First-principles data

crystal	space group	case	functional	net spin moment of the cell [μB]	largest spin moment on one atom [μB]
Lu3Y2LaO9	Cm, no. 8	neutral Lu vacancy (site 2 of 3), 30-atom cell	TASK	3	0.709